DFT results

Formula; Case; Method; Ni–N distance for the extra bond between the two reactants [Å]; MBO(Ni–N) for the additional bond between reactants 1 and 2; Hirshfeld charge of the first reactant fragment [e]; Fragment spin population of reactant 1
product complex of the gas-phase abstraction Ni(acac)2 + NH2 → Ni(CH3C(O)CHC(CH2)O)(acac) + NH3; "quartet; acac: acetylacetonate"; ωB97X-V; 2.10; 0.40; -0.09; 2.96